Calculated properties

HISS run on Si vacancy near the interface of SiO2 on the polar faces of 4H-SiC (model 3), 5.8 Å into the 4H-SiC from interface 1, the Si face, (0001), of 4H-SiC against SiO2, at a site bonded to 4 C, Fermi level at the VBM of 4H-SiC, against Si (remark: one site in one model; not checked against measurements) finished: defect formation energy E_f for q = -1 = 9.99 eV, defect formation energy E_f for q = -2 = 12.92 eV, defect formation energy E_f for q = -3 = 16.25 eV, defect formation energy E_f for q = -4 = 20.27 eV
RPBE//rev-vdW-DF2 run on CH3CH2O on (0001)-oriented ruthenium with a preadsorbed MeCp density of 1.9 × 10¹⁴ cm⁻², 1.59 nm² cell (remark: the same calculation in rev-vdW-DF2 missed its lab check on clean surfaces) finished: ΔE_f (vs. CH4(g), H2O(g), H2(g)) = 2.07 eV
r²SCAN+rVV10//rev-vdW-DF2 run on SiH2I adsorbed on Si-terminated NbSi2(10-12) precovered with 5.2 I per nm², 1.53 nm² cell (remark: the same calculation in rev-vdW-DF2 missed its lab check on clean surfaces; the surface itself rearranges; an adsorbed state may be short-lived) finished: ΔE_f (vs. SiH4(g), HI(g), H2(g)) = -1.46 eV
r²SCAN run on zinc on the hafnium site near the interface of a-HfO2 on a-InGaZn4O7, 1.1 Å into the amorphous HfO2 from interface 2, at a site bonded to 6 O, Fermi level at the VBM of amorphous InGaZn4O7, against hcp Zn and hcp Hf (remark: one site in one model; not converged with the cell's size; not checked against measurements) finished: defect formation energy E_f for q = -2 = 9.75 eV